Calculations on a Ge vacancy defect in rutile GeO2 (No. 136) (charge -2, spin 1, about Ci symmetry, nucleus: Ge with 6 O at 1.77 to 1.95 Å, 3.5 Å from the atom with the most spin, mean of 2 alike) with DFT-HSE06 yield an e²qQ/h of ⁷³Ge of 47.8 MHz, a nuclear quadrupole coupling asymmetry η of 0.48 and a Voronoi atomic spin population ρ of -0.001 electrons.